DFT results

As measured, SrTiO3 (Pm-3m) has a band gap of 3.25 eV (perovskite, indirect). Within DD-r2SCANH, cubic strontium titanate [Pm-3m] is found to have a theoretical band gap of 3.8 eV.

monoclinic PbSbSe2I [C2/m] was studied in GLLB-SC, where its theoretical band gap equals 1.6 eV.

In the lab, TiCo (Pm-3m) shows a band gap of 0 eV (a metal, no gap). TiCo [Pnma] was studied in HISS (remark: doubtful: it relaxed to a cell whose proportions differ from the given one's by over 8%), where its theoretical band gap equals 0.0 eV.

Measurements on unstrained RuP4 (r, CdP4 type, P21/c) find a band gap of 0.38 eV (powder, 300 to 500 K, thermal gap, twice the resistivity activation energy, resistivity vs temperature). orthorhombic ruthenium tetraphosphide [C222_1] (fixed FeP4 cell) was studied in HSE12, where its theoretical band gap equals 1.6 eV.